Calculated properties

## ZrO2 in the tetragonal P42/nmc structure with Al replacing 3.12% of the cations and H replacing 1.56% of the anions, stress-free, one quasi-random Zr31AlO63H cell
r²SCAN+rVV10 results
effective coordination number (ECN) of H: 2.8
d_mean(H), bond length: 2.099 Å

## polar orthorhombic (Pca21) HfO2 with La on 6.25% of the cation sites and H on 3.12% of the anion sites, stress-free, one quasi-random Hf30La2O62H2 cell
r²SCAN+rVV10 results
effective coordination number (ECN) of H: 2.8
d_mean(H), bond length: 2.086 Å